Simulation summary

Crystal	Symmetry	Case	Method	Result
ZrTaCoNi3	Cm	ordered Cm structure with 33% unlike-atom pairs	r²SCAN	D_calc 10.68 g/cc; average nearest-neighbor distance 2.490 angstrom; cell parameter a 8.345 angstrom; unit-cell edge length b 4.823 angstrom; unit cell dimension c 8.324 angstrom; interaxial angle β in the conventional cell 109.7 °
TiNBr	R-3m	+0.75% equibiaxial strain in (0001)	rev-vdW-DF2	hole effective mass (harmonic mean over directions) 1.161 m_e; energy difference ΔE with respect to the unstrained lattice 1.163 meV atom⁻¹; mean in-plane normal stress in the tension-positive convention 1.602 GPa